| crystal | space group | functional | remark | result |
|---|---|---|---|---|
| Zr-Ir-Ga compound Zr2Ir5Ga | Pbam, no. 55 | r2SCAN | - | plasma frequency 2.65 eV; rms Fermi velocity 2.73 ×10⁵ m/s; resistivity times mean free path 24.2 ×10⁻¹⁶ Ω m²; lowest plasma frequency 2.42 eV; highest plasma frequency 2.82 eV; resistivity times mean free path along best axis 19.7 ×10⁻¹⁶ Ω m² |
| Ag-Au-In compound Ag2Au7In2 | Immm, no. 71 | r2SCAN | metallic, and in good metals electrons carry most of the heat | bulk over shear modulus 5.39; longitudinal sound speed 3.17 km/s; transverse sound speed 1.22 km/s; mean sound speed 1.39 km/s; Debye temperature 155 K; minimum lattice thermal conductivity 0.44 W/(m K) |
| lanthanum yttrium sulfide LaYS3 | Pnma, no. 62 | r2SCAN+rVV10 | - | mean electron effective mass 2.10 electron masses |
| In-Ga-Al compound InGa3Al | C2/m, no. 12 | r2SCAN | - | interband ε2 (0.5 eV) 190; interband ε2 (0.75 eV) 144; interband ε2 (1 eV) 95; interband ε2 (1.25 eV) 69; interband ε2 (1.5 eV) 48; interband ε2 (2 eV) 29 |
| C4H7GaO8 | Ibam | r2SCAN+rVV10 | - | distance to the next valence band 0.03 eV |
| sodium silver gallium sulfide NaAgGa2S4 | I-4, no. 82 | r2SCAN shifted to the HSE06 gap | - | refractive index at long wavelengths 2.25; electronic permittivity 5.05; refractive index at 589 nm 2.36; birefringence at long wavelengths 0.065; birefringence at 589 nm 0.067; Abbe number 14 |
| LaBaAs2Se6 | P21/c, no. 14 | r2SCAN+rVV10 | - | energy above hull 0.0 meV/atom; cohesive energy 4.08 eV/atom; density 5.47 g/cm³ |
| yttrium cobalt aluminum germanide Y2Co3AlGe4 | P-4m2, no. 115 | r2SCAN | - | mean Bader charge (Y) 1.72 e; mean Bader charge (Co) -0.52 e; mean Bader charge (Al) 1.65 e; mean Bader charge (Ge) -0.88 e |
| Tb-Pd-Al compound TbPdAl | Pnma, no. 62 | r2SCAN | - | reflectance (450 nm) 53 %; reflectance (550 nm) 57 %; reflectance (633 nm) 58 %; reflectance (650 nm) 59 % |
| Cs3Ge2Br9 | P3m1 | r2SCAN with spin–orbit coupling | - | valence spin splitting 4 meV; conduction spin splitting 0.00 meV |
| calcium rhodium aluminum boride Ca2Rh5AlB2 | P4/mbm, no. 127 | r2SCAN | - | permittivity at 633 nm (ε1) 2.3; permittivity at 633 nm (ε2) 15 |
| BaZnGa | P-1 | r2SCAN | - | quadrupole coupling size (Zn) 19.9 MHz; highest NQR line (Zn) 5.60 MHz; field gradient Vzz (Ga) -7.77 ×10²¹ V/m²; field gradient's asymmetry (Ga) 0.35; quadrupole coupling size (Ga) 32.1 MHz; highest NQR line (Ga) 16.4 MHz |
| titanium cobalt silicide TiCoSi | P-62m, no. 189 | r2SCAN | - | nearest neighbours (Co–Si) 2.33 Å; nearest neighbours (Ti–Si) 2.56 Å |
| Y-Co-In compound Y4CoIn3 | P4/mmm, no. 123 | r2SCAN | - | unscreened plasma energy of free electrons 3.50 eV; least unscreened plasma energy over polarisations 1.81 eV; lowest plasmon 12.40 eV; sunlight absorbed by an opaque piece 45 %; daylight through a 10 nm film 23 %; width of hyperbolic range 0.00 eV |
| Ti-Rh-Al compound TiRhAl | P-62m, no. 189 | r2SCAN | - | wavelength (dip in reflectance) 630 nm; reflectance (dip in reflectance) 53 % |
| AlGaCu2Sr2O7 | Ima2, no. 46 | r2SCAN | - | net magnetic moment 0.00 μB per atom |
| NdMnGeH | P4/nmm | r2SCAN | metallic, and in good metals electrons carry most of the heat | bulk over shear modulus 1.36; longitudinal sound speed 4.79 km/s; transverse sound speed 2.92 km/s; mean sound speed 3.22 km/s; Debye temperature 376 K; minimum lattice thermal conductivity 0.91 W/(m K) |
| niobium tin antimonide NbSnSb | Fddd, no. 70 | r2SCAN | - | unscreened plasma energy of free electrons 2.72 eV; least unscreened plasma energy over polarisations 2.31 eV; lowest plasmon 16.81 eV; sunlight absorbed by an opaque piece 46 %; daylight through a 10 nm film 16 %; width of hyperbolic range 0.00 eV |
| SnIrRhLaP | P4/nmm, no. 129 | r2SCAN | - | resistivity times mean free path along worst axis 33.0 ×10⁻¹⁶ Ω m² |
| Zr5Sn3Ge | P63/mcm | r2SCAN | metallic, and in good metals electrons carry most of the heat | bulk over shear modulus 1.51; longitudinal sound speed 5.38 km/s; transverse sound speed 3.19 km/s; mean sound speed 3.53 km/s; Debye temperature 378 K; minimum lattice thermal conductivity 0.85 W/(m K) |
| (NH4)2Cu(PO3F)2·2H2O | C2/m, no. 12 | r2SCAN+U+rVV10 | - | formation energy -1.37 eV per atom |
| potassium sodium uranium chloride K2NaUCl6 | P21/c, no. 14 | r2SCAN+U | - | electron mass (at 11° from the normal to the ab plane) 37 m_e; electron mass (along b) 46 m_e |
| Sc2RuPt3Si4 | P-4m2 | r2SCAN | - | interband ε2 (3 eV) 14; interband ε2 (5 eV) 7.9 |
| NaMnAlF6 | P-31c | r2SCAN+U | - | net magnetic moment 0.00 μB per atom |
| Ba-Pt-Bi compound BaPtBi | Imma, no. 74 | r2SCAN+rVV10 | - | mean Bader basin volume (Ba) 27.8 Å³; mean Bader basin volume (Pt) 27.3 Å³; mean Bader basin volume (Bi) 38.4 Å³ |
| MnC6H2O4N2·2H2O | P-1, no. 2 | r2SCAN+rVV10 | - | bulk over shear modulus 2.13; longitudinal sound speed 4.81 km/s; transverse sound speed 2.58 km/s; mean sound speed 2.89 km/s; Debye temperature 407 K; minimum lattice thermal conductivity 1.2 W/(m K) |
| FeNi2B | Pnma | r2SCAN | - | states at the Fermi level per eV per atom of its element (Fe 3d) 0.72; states at the Fermi level per eV per atom of its element (Ni 3d) 0.49; states at the Fermi level per eV per atom of its element (B 2p) 0.23 |
| Rb2PuAs2O6 | C2/m | r2SCAN | - | nearest neighbours (As–O) 1.76 Å; nearest neighbours (Pu–O) 2.23 Å; nearest neighbours (Rb–O) 3.00 Å |
| YbGa2Al2 | I4/mmm | r2SCAN | - | electrons per atom (filled shells, Ga 4p) 2.4; band centre from the Fermi level (filled shells, Ga 4p) -3.63 eV; electrons per atom (filled shells, Al 3p) 2.0; band centre from the Fermi level (filled shells, Al 3p) -4.36 eV |
| ScInWO6 | P-31c | r2SCAN | - | mean Bader basin volume (Sc) 8.3 Å³; mean Bader basin volume (In) 11.9 Å³; mean Bader basin volume (W) 8.5 Å³; mean Bader basin volume (O) 13.1 Å³ |
| CuLaCaTe2Se | Cmcm, no. 63 | r2SCAN+rVV10 | - | field gradient Vzz (Te) 15.9 ×10²¹ V/m²; field gradient's asymmetry (Te) 0.37; field gradient Vzz (Se) 12.7 ×10²¹ V/m²; field gradient's asymmetry (Se) 0.81 |
| C15H13N3O2S | P-1, no. 2 | r2SCAN+rVV10 | - | energy above hull 269 meV/atom; cohesive energy 5.04 eV/atom; density 1.49 g/cm³ |